Computed values

## Na2BaSiSe4 [I-42m]
PBEsol results
V/N: 27.3 A^3/atom